DFT results

Compound  Space group  System  Method  Remark  Result
hexagonal Ta₄SrO₁₁  #182  Mn_Ta center (site 2 of 2), 1 in every 8 substituted  GGA-PBEsol  -  net spin magnetization integrated over the cell 2 μ_B; largest local magnetic moment (spin contribution) 1.693 μ_B
In4Al4PAs7  R3m  neutral As vacancy (site 5 of 7), 48-atom cell  GGA-PBEsol  doubtful: the moment doesn't fit the electron count, so bands are partly filled on this k-mesh  net spin magnetization integrated over the cell 0.506 μ_B; largest local magnetic moment (spin contribution) 0.045 μ_B
rhombohedral Cu₃P₂O₈  #146  neutral V_O center (2-fold site), 26-atom supercell  GGA-PBEsol  not the ground state  net spin magnetization integrated over the cell 4 μ_B; largest local magnetic moment (spin contribution) 0.580 μ_B
tetragonal AlInLi₂Se₄  #121  neutral V_In center, 40-atom supercell  r²SCAN  -  net spin magnetization integrated over the cell 1 μ_B; largest local magnetic moment (spin contribution) 0.269 μ_B
orthorhombic silicon disulfide  -  Mg_Si center, 1 in every 12 substituted  r²SCAN  -  net spin magnetization integrated over the cell 2 μ_B; largest local magnetic moment (spin contribution) 0.169 μ_B
trigonal Ga₃InTe₃Se  #156  As_Se center, 1 in every 4 substituted  BEEF-vdW  doubtful: the moment doesn't fit the electron count, so bands are partly filled on this k-mesh  net spin magnetization integrated over the cell 0.554 μ_B; largest local magnetic moment (spin contribution) 0.045 μ_B
cubic Ag₃PSe₄  #218  neutral V_P center, 32-atom supercell  r²SCAN+D4  doubtful: the moment doesn't fit the electron count, so bands are partly filled on this k-mesh  net spin magnetization integrated over the cell 2.407 μ_B; largest local magnetic moment (spin contribution) 0.324 μ_B
wolframite-type nickel molybdate  #13  Ta_Mo center, 1 in every 4 substituted  SOGGA11  doubtful  net spin magnetization integrated over the cell 7.053 μ_B
monoclinic Au₂Ba₄AsP  #10  neutral Cuᵢ center, 32-atom supercell  DD-RSH-CAM  doubtful: the k-mesh, or the interpolation on it, may be too coarse  net spin magnetization integrated over the cell 1 μ_B; largest local magnetic moment (spin contribution) 0.054 μ_B
tetragonal MgBaAsH  #129  neutral Hᵢ center, 32-atom supercell  r²SCAN  -  net spin magnetization integrated over the cell 1 μ_B; largest local magnetic moment (spin contribution) 0.207 μ_B
Mn3SnC  Pm-3m  Ge substituting for C, 1 in 8  GGA-PBEsol  doubtful  net spin magnetization integrated over the cell 27.75 μ_B
cubic Pt₃V  #221  Lu_V center, 1 in every 8 substituted  r²SCAN  doubtful  net spin magnetization integrated over the cell 8.646 μ_B
tetragonal KFeO₂ (potassium ferrite)  #122  Ag_K center, 1 in every 8 substituted  GGA-PBEsol  -  net spin magnetization integrated over the cell 0.000 μ_B; largest local magnetic moment (spin contribution) 3.236 μ_B
monoclinic SnHf₃O₈  #12  neutral V_Hf center (site 1 of 2), 36-atom supercell  r²SCAN+rVV10  -  net spin magnetization integrated over the cell 4 μ_B; largest local magnetic moment (spin contribution) 0.822 μ_B
zircon lutetium orthovanadate  -  P_O center, x_P = 12.5%  mBEEF  -  net spin magnetization integrated over the cell 1 μ_B; largest local magnetic moment (spin contribution) 0.357 μ_B
α-lead(IV) oxide  #60  Fe_Pb center, x_Fe = 6.25%  r²SCAN+rVV10  doubtful: the moment doesn't fit the electron count, so bands are partly filled on this k-mesh  net spin magnetization integrated over the cell 2.996 μ_B; largest local magnetic moment (spin contribution) 2.321 μ_B